Simulation summary

crystal  space group  theory  enthalpy of formation [eV per atom]  measured
barium hexathiohypodiphosphate  P2₁/c, #14  DFT (r2SCAN)  -1.39  -
K₂Mg₂BiSb  P4mm, #99  rev-vdW-DF2  -0.58  -
YIr₃  R3̄m, #166  DFT (r2SCAN)  -0.64  -
KPdF₃  I4/mcm, #140  hybrid DFT (HSE06)  -2.04  -
Li4NiFe3O8  Cm  DFT (r2SCAN)  -1.80  -
TlGeBr₃  Pna2₁, #33  r2SCAN+rVV10  -0.74  -
stannous chloride  Pm, #6  r2SCAN+rVV10  -1.20  SnCl2 (Pnma): formation enthalpy = -325 kJ/mol, or -1.12 eV/atom (298 K)
Gd₂Ru₃Os₂Ga₉  I4/mmm, #139  DFT (r2SCAN)  -0.47  -
CsK₂TaS₄  Cmc2₁, #36  DFT (r2SCAN)  -1.48  -
Li5Cr2O7  C2/c  r2SCAN+U+rVV10  -2.16  -
LiTiVO4  Imma  r2SCAN+U  -2.84  -
NaAgCuF6  C2/c  DFT (r2SCAN)  -1.86  -
alpha-sodium manganese dioxide  C2/m, #12  DFT (PBE)  -1.72  -
CoNiP  F4̄3m, #216  DFT (r2SCAN)  -0.51  -
EuO(OH)  P21/m  r2SCAN+rVV10  -2.46  -
lanthanum dioxymonocyanamide  P3̄m1, #164  DFT (PBE)  -2.12  -